Relaxed structures from a DFT study of a Si vacancy near the interface of SiO2 on Si0.75Ge0.25(110) strained to Si

They can include metastable forms and reference structures, such as a clean host or a free molecule. Learned potentials proposed many of the starting structures, and made any amorphous part.

A periodic cell (Ge24H6O73Si127, charge -1, net moment 1 μB), relaxed in r2SCAN:
230
Lattice="10.8886 0 0 0 11.5491 0 -0.1192 0.8476 31.2664" pbc="T T T"
Si 1.496 4.081 0.55
Si 1.49 0.326 0.616
Si 7.927 2.163 0.649
Si 1.457 7.901 0.647
Si 2.849 6.029 0.681
Si 7.954 6.083 0.671
Si 2.72 9.884 0.703
Si 2.897 2.201 0.787
Si 6.706 8.048 0.845
Si 8.078 9.945 0.806
Si 6.624 0.217 0.853
Si 6.674 4.136 0.852
Si -0.004 0.309 2.498
Si 9.487 2.207 2.462
Si 0.01 4.125 2.453
Si 9.491 6.032 2.48
Ge 0.012 7.959 2.569
Si 9.533 9.931 2.625
Si 4.014 6.056 2.715
Si 3.977 9.914 2.693
Si 5.345 0.25 2.783
Si 4.044 2.184 2.794
Ge 5.389 4.131 2.818
Ge 5.383 8.006 2.787
Si 1.228 0.282 4.535
Si 8.151 2.204 4.467
Si 1.279 4.168 4.48
Si 8.192 6.056 4.499
Si 6.779 0.298 4.617
Ge 2.606 2.207 4.645
Si 2.658 6.058 4.607
Si 1.291 7.955 4.61
Ge 2.634 9.914 4.633
Ge 8.178 9.912 4.604
Si 6.847 4.141 4.662
Si 6.813 7.957 4.662
Si 10.841 0.261 6.501
Ge 9.456 2.185 6.478
Ge 10.86 4.164 6.476
Si 4.068 6.058 6.509
Si 9.492 6.104 6.463
Si 5.449 0.27 6.557
Ge 4.066 2.22 6.591
Si 5.458 4.16 6.556
Si 5.421 7.987 6.554
Si 10.859 7.996 6.551
Si 4.07 9.915 6.557
Si 9.505 9.904 6.579
Ge 8.118 6.085 8.415
Ge 1.324 0.282 8.468
Si 6.783 0.281 8.485
Si 2.689 2.235 8.529
Si 8.111 2.207 8.462
Si 1.326 4.125 8.454
Si 6.768 4.125 8.488
Ge 2.704 6.069 8.48
Si 1.332 8.02 8.48
Si 6.74 8.026 8.497
Si 2.732 9.9 8.498
Si 8.139 9.914 8.493
Si 10.828 0.283 10.436
Si 9.473 2.209 10.384
Si -0.037 4.104 10.361
Si 4.069 6.114 10.435
Ge 9.538 6.095 10.388
Si 0.022 8.046 10.442
Si 5.417 8.013 10.436
Si 9.482 9.9 10.426
Ge 5.417 0.298 10.45
Si 4.017 2.229 10.453
Ge 5.412 4.159 10.451
Si 4.035 9.899 10.462
Si 8.142 2.259 12.329
Si 1.311 4.131 12.268
Si 1.347 11.847 12.334
Si 2.69 2.224 12.379
Si 6.783 4.152 12.4
Ge 2.66 6.081 12.357
Ge 8.138 6.104 12.377
Si 6.645 7.969 12.427
Si 1.308 8.056 12.427
Si 2.712 9.936 12.412
Ge 8.119 9.886 12.405
Si 6.809 11.872 12.4
Si 4.117 2.16 14.268
Ge 9.558 2.353 14.251
Si 5.435 4.083 14.32
Si 0.106 4.28 14.259
Si 9.587 6.17 14.268
Si 5.459 11.816 14.316
Ge -0.008 11.886 14.3
Si 5.245 7.912 14.387
Si 0.058 8.063 14.434
Si 4.029 9.932 14.392
Si 9.521 9.915 14.352
Ge 3.81 5.848 14.519
Si 1.888 4.529 15.861
Si 1.387 0.508 16.225
Si 2.845 2.374 16.203
Si 6.779 4.188 16.245
Ge 8.124 6.139 16.15
Si 6.687 8.074 16.228
Si 8.081 9.977 16.204
Ge 8.269 2.309 16.304
Si 2.593 10.081 16.279
Si 6.806 11.924 16.256
Ge 1.56 7.9 16.38
Si 4.795 8.064 17.601
Si 0.513 4.51 17.794
Si 10.007 2.514 18.015
Si 9.648 6.106 17.95
Si 10.777 8.134 18.144
Si 9.463 10.066 18.08
Si 0.051 11.911 18.147
Si 4.179 2.338 18.188
Si 3.888 10.14 18.227
Si 5.441 11.87 18.181
Si 5.662 4.184 18.328
Si 4.843 6.302 19.075
H 3.236 2.31 19.348
O 1.315 4.582 19.254
O 8.79 5.611 19.288
O 9.277 2.962 19.428
O 6.802 3.821 19.479
O 8.592 10.194 19.475
O 6.34 11.613 19.546
O 0.893 11.663 19.552
O 3.123 10.302 19.701
O 3.391 6.118 19.781
Si 8.32 4.181 19.884
O 5.9 6.864 20.211
Si 2.055 5.467 20.39
Si 0.293 7.997 20.436
Si 7.373 10.697 20.38
Si 1.773 10.707 20.519
O 1.096 6.651 20.919
O 1.04 9.343 20.972
O 6.696 9.351 21
H 9.872 7.95 21.12
Si 6.044 7.927 21.404
O 8.457 4.263 21.466
O 7.948 11.681 21.532
O 2.449 4.528 21.65
O 1.98 11.51 21.908
O 4.599 8.262 22.073
O 4.937 4.013 22.517
O 3.085 2.138 22.613
O 6.889 7.144 22.554
Si 3.337 3.73 22.712
O 6.585 2.017 22.901
Si 7.643 0.801 22.96
Si 8.784 4.654 22.968
Si 2.078 0.99 23.142
O 9.209 6.22 23.142
Si 6.085 3.423 23.518
O 9.998 3.755 23.518
O 9.008 1.3 23.646
O 0.69 1.672 23.637
Si 8.079 7.282 23.63
Si 4.409 8.368 23.669
O 7.382 4.364 23.756
O 8.354 8.888 23.758
O 6.966 11.207 23.859
O 3.12 9.253 24.025
Si 10.183 2.276 24.153
O 2.952 4.114 24.254
O 4.13 6.876 24.259
O 5.742 9.003 24.352
Si 7.171 9.754 24.492
O 2.675 11.777 24.453
H 0.33 9.256 24.846
O 0.747 10.116 24.925
O 5.354 3.27 24.972
Si 2.354 10.286 25.005
O 7.795 6.844 25.174
Si 3.924 3.806 25.524
O 10.051 2.462 25.772
Si 3.627 6.685 25.786
O 2.019 6.913 25.893
O 7.558 9.977 26.046
O 10.302 7.143 26.131
O 4.051 5.217 26.324
O 9.091 4.86 26.365
Si 8.835 6.457 26.351
O 3.29 2.679 26.482
O 2.873 10.05 26.532
H 6.578 0.742 26.561
O 4.358 7.846 26.629
Si 9.459 3.396 26.953
Si 0.808 7.026 26.951
Si 6.729 10.931 27.075
Si 4.048 9.272 27.329
O 5.296 10.265 27.31
O 8.12 2.79 27.644
O 8.211 7.037 27.716
O 1.399 1.309 27.765
Si 2.674 2.287 27.912
O 0.834 5.769 27.937
O 1.007 8.318 27.887
O 10.504 3.533 28.188
O 7.479 10.951 28.506
O 9.885 12.06 28.552
O 2.196 3.642 28.671
O 9.681 9.463 28.71
O 3.756 1.495 28.824
Si 0.793 4.435 28.821
O 7.385 4.956 28.945
O 3.807 8.855 28.882
Si 0.564 12.143 28.947
Si 7.454 3.358 29.008
Si 7.44 6.553 29.039
O 5.929 2.855 29.091
O 5.932 7.156 29.095
Si 0.355 9.201 29.055
O 1.123 10.629 29.119
Si 8.95 10.854 29.114
Si 4.795 2.072 29.919
Si 4.761 7.98 29.866
O 8.313 2.913 30.322
O 8.323 6.979 30.338
O 0.7 1.358 30.37
O 0.545 4.806 30.375
O 0.472 8.527 30.517
O 3.8 6.955 30.676
O 8.902 10.932 30.723
O 5.509 0.912 30.787
H 3.545 10.754 30.829
O 3.979 3.056 30.908
O 5.508 9.009 30.861
H 5.592 5.032 30.992

A periodic cell (Ge24H6O73Si127, charge -1, net moment 1 μB), relaxed in r2SCAN:
230
Lattice="10.8886 0 0 0 11.5491 0 -0.1192 0.8476 31.2664" pbc="T T T"
Si 1.502 4.089 0.547
Si 1.491 0.316 0.629
Si 7.927 2.148 0.642
Si 7.96 6.069 0.633
Si 1.457 7.893 0.65
Si 2.854 6.03 0.689
Si 2.722 9.873 0.715
Si 2.895 2.197 0.782
Si 6.678 4.123 0.84
Si 6.705 8.026 0.846
Si 8.069 9.927 0.807
Si 6.62 0.203 0.85
Si -0.004 0.283 2.513
Si 9.486 2.183 2.465
Si 0.01 4.103 2.455
Si 9.485 6.007 2.469
Ge 0.007 7.934 2.571
Si 9.527 9.906 2.629
Si 4.022 6.033 2.722
Si 3.982 9.887 2.705
Si 5.343 0.23 2.786
Si 4.041 2.165 2.795
Ge 5.399 4.108 2.816
Ge 5.393 7.979 2.803
Si 8.153 2.169 4.476
Si 1.277 4.135 4.491
Si 8.194 6.02 4.505
Si 1.23 0.245 4.552
Si 6.775 0.264 4.626
Si 2.66 6.023 4.614
Si 1.288 7.919 4.618
Ge 2.636 9.876 4.648
Ge 8.178 9.878 4.618
Ge 2.606 2.174 4.653
Si 6.847 4.105 4.67
Si 6.814 7.921 4.688
Si 10.845 0.212 6.524
Ge 9.459 2.138 6.49
Ge 10.862 4.12 6.496
Si 4.066 6.012 6.524
Si 9.491 6.059 6.478
Si 5.447 0.223 6.571
Ge 4.061 2.173 6.606
Si 5.457 4.113 6.566
Si 5.423 7.939 6.593
Si 10.86 7.95 6.567
Si 4.068 9.866 6.58
Si 9.504 9.857 6.599
Ge 8.118 6.028 8.438
Si 8.112 2.148 8.474
Si 1.323 4.069 8.484
Si 6.768 4.067 8.499
Ge 2.707 6.012 8.501
Si 1.329 7.961 8.505
Si 2.735 9.838 8.528
Si 8.138 9.855 8.521
Ge 1.323 11.769 8.5
Si 6.781 11.772 8.501
Si 2.687 2.177 8.552
Si 6.738 7.966 8.552
Si 9.472 2.138 10.399
Si -0.041 4.038 10.396
Ge 9.53 6.029 10.421
Si 4.017 2.16 10.477
Ge 5.42 4.087 10.468
Si 4.074 6.043 10.46
Si 5.424 7.939 10.518
Si 0.016 7.977 10.47
Si 4.039 9.824 10.499
Si 9.471 9.827 10.465
Ge 5.418 11.775 10.472
Si 10.823 11.758 10.472
Si 8.152 2.166 12.349
Si 1.306 4.06 12.31
Si 2.683 2.149 12.401
Si 6.789 4.064 12.419
Ge 2.661 6.008 12.375
Ge 8.143 6.021 12.427
Si 2.71 9.854 12.446
Si 1.349 11.764 12.37
Si 6.808 11.786 12.425
Si 6.637 7.876 12.547
Si 1.304 7.977 12.457
Ge 8.118 9.796 12.465
Si 4.104 2.077 14.29
Ge 9.593 2.242 14.257
Si 5.42 4.004 14.321
Si 0.116 4.187 14.317
Si 9.594 6.076 14.319
Si 5.443 11.73 14.33
Si 4.017 9.849 14.436
Si 9.531 9.818 14.412
Ge 0.029 11.768 14.361
Si 5.215 7.827 14.532
Si 0.076 7.966 14.482
Ge 3.773 5.752 14.553
Si 1.894 4.444 15.951
Si 2.83 2.269 16.229
Si 6.779 4.09 16.223
Ge 8.111 6.062 16.192
Ge 8.247 2.203 16.256
Si 8.082 9.892 16.261
Si 6.79 11.827 16.258
Si 1.413 11.921 16.314
Si 6.679 7.995 16.393
Si 2.681 9.94 16.395
Ge 1.553 7.798 16.464
Si 0.434 4.422 17.847
Si 9.883 2.46 18.019
Si 9.626 6.071 17.997
Si 4.169 2.224 18.186
Si 5.524 4.14 18.203
Si 4.025 5.993 18.154
Si 10.751 8.103 18.19
Si 9.44 10.041 18.153
Si 5.47 11.82 18.211
Si 0.024 11.881 18.212
Si 5.277 7.963 18.344
Si 4.005 10.008 18.371
O 8.964 2.936 19.307
H 3.237 2.223 19.357
O 1.142 4.45 19.359
O 8.786 5.622 19.357
O 6.584 4.122 19.486
O 6.454 11.788 19.542
O 3.235 6.007 19.609
O 8.566 10.176 19.557
O 0.878 11.628 19.609
O 6.077 7.683 19.791
O 3.14 10.292 19.774
Si 8.152 4.221 19.863
Si 1.964 5.397 20.388
Si 0.281 7.968 20.477
Si 7.447 10.902 20.45
Si 1.774 10.679 20.567
O 1.059 6.608 20.955
O 1.051 9.304 21.019
H 9.863 7.962 21.165
Si 6.118 8.223 21.305
O 6.673 9.743 21.282
O 8.351 4.17 21.448
O 8.104 11.924 21.522
O 2.463 4.525 21.652
O 4.645 8.266 21.999
O 1.949 11.483 21.96
O 6.995 7.253 22.291
O 4.94 4.016 22.539
O 3.098 2.128 22.591
Si 3.344 3.723 22.712
Si 8.75 4.641 22.915
Si 7.699 0.868 23.002
O 6.604 2.046 22.983
O 9.203 6.202 23.016
Si 2.086 1.006 23.155
O 9.976 3.758 23.469
Si 8.109 7.309 23.481
O 0.703 1.706 23.639
Si 6.083 3.457 23.558
Si 4.465 8.371 23.601
O 8.43 8.904 23.667
O 9.024 1.315 23.79
O 7.37 4.417 23.761
O 7.018 11.2 23.789
O 3.23 9.324 23.977
Si 10.213 2.325 24.181
O 2.936 4.094 24.249
O 4.13 6.896 24.206
H 0.403 9.628 24.161
O 5.833 8.952 24.262
Si 7.238 9.747 24.416
O 2.672 11.798 24.469
O 5.349 3.313 25.009
O 7.814 6.874 25.039
O 0.822 9.919 24.974
Si 2.401 10.281 24.985
Si 3.901 3.828 25.533
Si 3.605 6.718 25.733
O 10.138 2.558 25.792
O 2.002 6.96 25.824
O 7.602 9.964 25.978
O 10.272 7.148 26.122
O 9.03 4.886 26.328
O 4.011 5.256 26.298
Si 8.793 6.487 26.276
H 6.637 0.727 26.509
O 3.271 2.706 26.498
O 2.885 10.074 26.521
O 4.353 7.864 26.581
Si 0.8 7.068 26.897
Si 9.46 3.458 26.954
Si 6.769 10.91 27.013
O 5.326 10.26 27.234
Si 4.066 9.285 27.299
O 8.138 2.797 27.632
O 8.115 7.049 27.631
O 1.379 1.334 27.786
Si 2.657 2.308 27.927
O 0.888 5.801 27.884
O 1.019 8.336 27.863
O 10.478 3.625 28.206
O 7.493 10.914 28.459
O 9.879 12.051 28.562
O 2.184 3.66 28.691
O 9.694 9.449 28.712
O 3.745 1.507 28.826
Si 0.803 4.499 28.808
O 7.389 4.954 28.929
O 3.836 8.88 28.855
Si 7.462 3.355 28.997
Si 7.418 6.554 28.993
Si 0.373 9.2 29.044
Si 0.556 12.143 28.961
O 5.936 2.846 29.084
O 5.906 7.139 29.084
O 1.128 10.634 29.121
Si 8.948 10.833 29.104
Si 4.799 2.07 29.915
Si 4.753 7.983 29.855
O 8.313 2.908 30.315
O 8.308 6.989 30.29
O 0.682 1.345 30.393
O 0.563 4.879 30.364
O 0.497 8.519 30.504
O 3.775 6.971 30.661
O 8.874 10.911 30.712
O 5.508 0.903 30.781
H 3.549 10.739 30.843
O 3.988 3.05 30.914
O 5.505 8.995 30.866
H 5.585 5.015 30.989

A periodic cell (Ge24H6O73Si127), relaxed in r2SCAN:
230
Lattice="10.8886 0 0 0 11.5491 0 -0.1192 0.8476 31.2664" pbc="T T T"
Si 1.496 0.316 0.63
Si 1.515 4.09 0.56
Si 7.965 6.074 0.632
Si 7.93 2.151 0.654
Si 2.862 6.035 0.69
Si 1.46 7.895 0.66
Si 2.727 9.873 0.722
Si 2.898 2.193 0.792
Si 6.682 4.128 0.845
Si 6.711 8.031 0.842
Si 8.072 9.934 0.806
Si 6.62 0.207 0.856
Si 0 0.281 2.514
Si 9.492 2.182 2.474
Si 0.017 4.101 2.47
Si 9.491 6.005 2.474
Ge 0.011 7.931 2.583
Si 9.531 9.904 2.63
Si 4.026 6.033 2.728
Si 3.987 9.885 2.712
Si 5.346 0.228 2.796
Si 4.048 2.164 2.804
Ge 5.403 4.108 2.822
Ge 5.399 7.977 2.801
Si 8.157 2.165 4.482
Si 1.283 4.131 4.511
Si 8.2 6.014 4.51
Si 1.236 0.24 4.553
Si 6.781 0.259 4.636
Si 2.666 6.019 4.626
Si 1.293 7.914 4.629
Ge 8.182 9.873 4.62
Ge 2.612 2.17 4.663
Si 6.851 4.101 4.675
Si 6.82 7.915 4.687
Ge 2.642 9.87 4.654
Si 10.849 0.204 6.523
Ge 9.465 2.13 6.494
Ge -0.018 4.11 6.525
Si 4.069 6.004 6.541
Si 9.496 6.047 6.486
Si 5.454 0.216 6.583
Ge 4.07 2.167 6.617
Si 5.463 4.106 6.574
Si 5.43 7.929 6.592
Si 10.86 7.939 6.577
Si 9.508 9.849 6.603
Si 4.076 9.857 6.586
Ge 8.124 6.012 8.446
Si 8.124 2.141 8.479
Si 1.331 4.057 8.523
Si 6.772 4.054 8.508
Ge 2.713 6.001 8.528
Si 1.328 7.944 8.515
Si 6.744 7.953 8.549
Si 2.731 9.82 8.526
Si 8.142 9.845 8.527
Ge 1.338 11.764 8.489
Si 6.787 11.764 8.518
Si 2.698 2.168 8.564
Si 9.483 2.13 10.405
Ge 9.546 6.002 10.425
Si 4.013 2.145 10.5
Si -0.009 4.029 10.465
Ge 5.413 4.072 10.471
Si 4.061 6.023 10.502
Si 5.427 7.915 10.507
Si 0.017 7.96 10.486
Si 4.033 9.791 10.494
Si 9.499 9.835 10.457
Ge 5.397 11.745 10.477
Si 10.846 11.756 10.457
Si 8.093 2.116 12.305
Si 2.673 2.133 12.43
Si 6.751 4.029 12.439
Si 1.339 4.065 12.411
Ge 8.125 5.974 12.401
Ge 8.146 9.805 12.443
Si 1.363 11.736 12.359
Si 6.752 11.755 12.448
Ge 2.745 5.997 12.501
Si 1.332 7.924 12.459
Si 6.717 7.895 12.485
Si 2.714 9.821 12.451
Ge 9.506 2.125 14.193
Si 5.341 4.102 14.318
Si 9.55 5.985 14.309
Ge 0.037 11.706 14.336
Si 4.026 2.16 14.358
Si 0.001 4.051 14.351
Si 5.351 7.844 14.421
Si 0.022 7.865 14.438
Si 4.065 9.809 14.416
Si 9.533 9.778 14.406
Si 5.376 11.782 14.373
Ge 3.841 5.959 14.735
Ge 8.224 2.161 16.23
Si 6.723 4.013 16.191
Ge 8.03 5.994 16.15
Si 2.727 2.089 16.322
Si 8.115 9.912 16.273
Si 1.434 11.662 16.29
Si 6.753 11.804 16.28
Si 6.694 8.046 16.38
Si 2.739 9.708 16.389
Si 0.981 3.703 16.476
Ge 1.345 7.707 16.492
Si 2.033 5.562 17.533
Si 10.075 2.526 17.738
Si 9.16 6.539 18.091
Si 4.132 2.169 18.248
Si 5.627 3.998 18.24
Si 9.424 10.157 18.19
Si 5.424 11.764 18.233
Si 0.081 11.924 18.178
Si 10.704 8.198 18.314
Si 4.213 5.882 18.43
Si 5.313 7.947 18.354
Si 3.97 9.93 18.399
O 9.454 3.28 19.059
O 1.399 5.321 19.113
O 6.835 3.884 19.389
O 8.727 5.769 19.435
H 3.264 2.207 19.465
O 8.546 10.222 19.579
O 6.385 11.749 19.574
O 0.961 11.836 19.573
O 3.028 10.201 19.748
Si 8.363 4.208 19.793
O 6.159 7.729 19.784
O 3.72 6.01 20.028
Si 2.199 5.711 20.498
Si 7.418 10.918 20.49
Si 0.312 8.078 20.608
Si 1.739 10.801 20.552
O 0.794 9.571 20.99
O 1.426 6.994 21.107
H 9.931 7.84 21.305
Si 6.115 8.229 21.32
O 6.692 9.743 21.329
O 8.6 4.057 21.361
O 8.067 11.98 21.518
O 2.297 4.574 21.65
O 2.03 11.554 21.935
O 4.63 8.298 21.98
O 6.963 7.233 22.295
O 4.843 4.062 22.469
O 3.011 2.21 22.609
Si 3.245 3.8 22.704
O 6.49 2.043 22.933
Si 8.78 4.621 22.856
O 9.184 6.196 22.942
Si 7.632 0.908 23.002
Si 2.05 1.043 23.168
Si 6.006 3.488 23.463
Si 8.092 7.282 23.474
O 0.628 1.678 23.62
O 9.971 3.8 23.552
O 7.323 4.426 23.56
Si 4.437 8.402 23.588
O 8.404 8.877 23.666
O 8.924 1.413 23.799
O 7.006 11.203 23.773
O 3.207 9.358 23.968
Si 10.175 2.334 24.21
O 4.093 6.926 24.185
O 5.815 8.962 24.245
O 2.889 4.177 24.25
Si 7.224 9.749 24.403
O 2.658 11.846 24.476
O 0.786 10.116 24.841
O 5.32 3.392 24.939
H 0.378 9.249 24.873
O 7.835 6.816 25.023
Si 2.384 10.325 24.978
Si 3.879 3.877 25.514
Si 3.599 6.754 25.725
O 10.138 2.525 25.823
O 1.995 7.003 25.836
O 7.591 9.967 25.963
O 10.283 7.157 26.116
O 9.062 4.874 26.345
O 4.002 5.293 26.294
Si 8.807 6.469 26.279
H 6.656 0.744 26.481
O 3.277 2.737 26.476
O 2.877 10.074 26.508
O 4.37 7.895 26.556
Si 0.801 7.055 26.923
Si 9.471 3.44 26.981
Si 6.773 10.93 26.999
O 5.32 10.299 27.221
Si 4.073 9.307 27.288
O 8.125 7.046 27.623
O 8.14 2.796 27.65
O 1.402 1.335 27.777
Si 2.677 2.316 27.912
O 0.885 5.78 27.885
O 1.002 8.331 27.878
O 10.489 3.604 28.23
O 7.502 10.936 28.44
O 9.895 12.063 28.557
O 2.201 3.66 28.688
O 9.691 9.463 28.717
O 3.771 1.518 28.802
Si 0.814 4.483 28.824
O 3.847 8.886 28.84
O 7.405 4.961 28.934
Si 7.469 3.363 29.014
Si 7.425 6.561 28.992
Si 0.573 12.15 28.954
O 5.943 2.864 29.103
O 5.912 7.144 29.076
Si 0.366 9.209 29.059
O 1.135 10.636 29.117
Si 8.951 10.854 29.099
Si 4.76 7.99 29.847
Si 4.804 2.074 29.917
O 8.322 2.914 30.33
O 8.314 7 30.29
O 0.703 1.349 30.387
O 0.578 4.875 30.374
O 0.489 8.531 30.519
O 3.778 6.985 30.658
O 8.868 10.936 30.707
O 5.511 0.907 30.784
O 3.981 3.043 30.916
O 5.514 9 30.858
H 3.555 10.736 30.851
H 5.585 5.014 30.996

A periodic cell (Ge24H6O73Si127), relaxed in r2SCAN:
230
Lattice="10.8886 0 0 0 11.5491 0 -0.1192 0.8476 31.2664" pbc="T T T"
Si 1.496 0.315 0.63
Si 1.515 4.09 0.56
Si 7.965 6.074 0.632
Si 7.93 2.151 0.654
Si 2.862 6.035 0.69
Si 1.46 7.896 0.66
Si 2.727 9.873 0.722
Si 2.898 2.193 0.792
Si 6.682 4.128 0.845
Si 6.711 8.031 0.842
Si 8.072 9.934 0.806
Si 6.621 0.207 0.856
Si 0 0.281 2.514
Si 9.492 2.181 2.473
Si 0.017 4.101 2.47
Si 9.491 6.004 2.474
Ge 0.012 7.931 2.583
Si 9.532 9.904 2.63
Si 4.026 6.033 2.728
Si 3.988 9.885 2.712
Si 5.347 0.228 2.796
Si 4.048 2.164 2.804
Ge 5.403 4.108 2.821
Ge 5.399 7.977 2.801
Si 8.157 2.165 4.482
Si 1.283 4.131 4.511
Si 8.2 6.013 4.51
Si 1.237 0.24 4.553
Si 6.781 0.259 4.636
Si 2.666 6.019 4.626
Si 1.294 7.914 4.629
Ge 8.182 9.872 4.62
Ge 2.612 2.169 4.663
Si 6.851 4.101 4.675
Si 6.82 7.914 4.687
Ge 2.642 9.87 4.654
Si 10.849 0.204 6.522
Ge 9.465 2.13 6.493
Ge -0.018 4.11 6.525
Si 4.069 6.003 6.541
Si 9.496 6.047 6.486
Si 5.454 0.216 6.583
Ge 4.07 2.167 6.617
Si 5.463 4.106 6.574
Si 5.43 7.929 6.592
Si 10.861 7.939 6.577
Si 9.508 9.849 6.603
Si 4.077 9.856 6.585
Ge 8.124 6.012 8.446
Si 8.124 2.14 8.479
Si 1.331 4.057 8.523
Si 6.772 4.053 8.508
Ge 2.714 6.001 8.528
Si 1.328 7.944 8.515
Si 6.745 7.952 8.549
Si 2.731 9.82 8.526
Si 8.143 9.845 8.527
Ge 1.338 11.763 8.489
Si 6.787 11.763 8.518
Si 2.698 2.168 8.564
Si 9.483 2.13 10.405
Ge 9.546 6.002 10.424
Si 4.013 2.145 10.5
Si -0.009 4.028 10.465
Ge 5.413 4.072 10.471
Si 4.061 6.023 10.502
Si 5.427 7.915 10.507
Si 0.018 7.96 10.486
Si 4.033 9.791 10.494
Si 9.499 9.834 10.457
Ge 5.397 11.745 10.476
Si 10.846 11.755 10.457
Si 8.093 2.115 12.305
Si 2.673 2.132 12.43
Si 6.751 4.029 12.439
Si 1.339 4.065 12.411
Ge 8.125 5.974 12.4
Ge 8.146 9.805 12.443
Si 1.363 11.736 12.359
Si 6.752 11.755 12.448
Ge 2.745 5.996 12.5
Si 1.332 7.924 12.459
Si 6.717 7.895 12.485
Si 2.714 9.82 12.451
Ge 9.506 2.125 14.193
Si 5.341 4.101 14.318
Si 9.55 5.985 14.309
Ge 0.037 11.706 14.336
Si 4.025 2.16 14.358
Si 0.001 4.051 14.351
Si 5.352 7.844 14.421
Si 0.022 7.865 14.438
Si 4.065 9.809 14.416
Si 9.533 9.778 14.406
Si 5.375 11.782 14.373
Ge 3.841 5.959 14.734
Ge 8.223 2.161 16.23
Si 6.723 4.013 16.191
Ge 8.03 5.994 16.15
Si 2.726 2.089 16.322
Si 8.115 9.912 16.273
Si 1.434 11.662 16.29
Si 6.753 11.803 16.28
Si 6.694 8.046 16.38
Si 2.739 9.708 16.389
Si 0.981 3.703 16.477
Ge 1.345 7.707 16.492
Si 2.032 5.562 17.533
Si 10.075 2.526 17.738
Si 9.16 6.539 18.091
Si 4.132 2.169 18.248
Si 5.627 3.998 18.24
Si 9.424 10.157 18.189
Si 5.424 11.764 18.233
Si 0.081 11.924 18.178
Si 10.704 8.198 18.314
Si 4.213 5.882 18.43
Si 5.312 7.946 18.354
Si 3.97 9.93 18.399
O 9.454 3.28 19.06
O 1.399 5.321 19.113
O 6.835 3.884 19.389
O 8.727 5.768 19.434
H 3.264 2.207 19.465
O 8.546 10.222 19.579
O 6.385 11.749 19.574
O 0.961 11.836 19.573
O 3.028 10.201 19.748
Si 8.363 4.208 19.793
O 6.159 7.729 19.784
O 3.72 6.01 20.029
Si 2.199 5.711 20.498
Si 7.418 10.918 20.49
Si 0.312 8.079 20.609
Si 1.739 10.8 20.552
O 0.794 9.572 20.991
O 1.426 6.994 21.107
H 9.932 7.84 21.305
Si 6.115 8.229 21.32
O 6.692 9.743 21.329
O 8.6 4.057 21.361
O 8.067 11.98 21.518
O 2.297 4.574 21.651
O 2.03 11.554 21.934
O 4.63 8.298 21.98
O 6.962 7.233 22.295
O 4.843 4.062 22.469
O 3.011 2.21 22.609
Si 3.245 3.8 22.704
O 6.49 2.044 22.933
Si 8.78 4.621 22.856
O 9.184 6.196 22.942
Si 7.633 0.908 23.002
Si 2.05 1.043 23.168
Si 6.006 3.488 23.463
Si 8.092 7.282 23.474
O 0.628 1.678 23.62
O 9.971 3.801 23.552
O 7.323 4.426 23.56
Si 4.437 8.402 23.588
O 8.404 8.878 23.666
O 8.924 1.413 23.799
O 7.006 11.204 23.773
O 3.206 9.358 23.968
Si 10.175 2.334 24.21
O 4.093 6.926 24.185
O 5.815 8.963 24.245
O 2.889 4.177 24.25
Si 7.224 9.749 24.403
O 2.657 11.846 24.476
O 0.786 10.116 24.843
O 5.32 3.392 24.939
H 0.378 9.248 24.87
O 7.834 6.816 25.023
Si 2.384 10.325 24.979
Si 3.879 3.877 25.514
Si 3.6 6.754 25.725
O 10.138 2.525 25.823
O 1.995 7.004 25.835
O 7.591 9.967 25.963
O 10.283 7.156 26.116
O 9.062 4.874 26.344
O 4.002 5.294 26.294
Si 8.807 6.469 26.278
H 6.657 0.744 26.481
O 3.277 2.737 26.477
O 2.877 10.074 26.508
O 4.371 7.895 26.556
Si 0.801 7.055 26.923
Si 9.471 3.44 26.981
Si 6.773 10.93 26.998
O 5.32 10.3 27.221
Si 4.074 9.307 27.288
O 8.125 7.046 27.623
O 8.14 2.796 27.65
O 1.402 1.335 27.777
Si 2.677 2.316 27.912
O 0.886 5.78 27.884
O 1.002 8.331 27.878
O 10.489 3.604 28.23
O 7.502 10.936 28.44
O 9.895 12.063 28.557
O 2.201 3.66 28.688
O 9.691 9.463 28.717
O 3.772 1.518 28.802
Si 0.815 4.483 28.824
O 3.848 8.886 28.84
O 7.405 4.961 28.934
Si 7.469 3.362 29.014
Si 7.426 6.561 28.992
Si 0.574 12.15 28.954
O 5.943 2.864 29.103
O 5.913 7.144 29.076
Si 0.366 9.209 29.059
O 1.136 10.635 29.117
Si 8.951 10.854 29.099
Si 4.76 7.99 29.847
Si 4.804 2.074 29.917
O 8.323 2.914 30.33
O 8.314 6.999 30.289
O 0.703 1.349 30.387
O 0.579 4.876 30.374
O 0.489 8.531 30.52
O 3.778 6.985 30.658
O 8.868 10.936 30.707
O 5.511 0.907 30.784
O 3.982 3.043 30.916
O 5.515 9 30.858
H 3.556 10.736 30.851
H 5.586 5.014 30.996
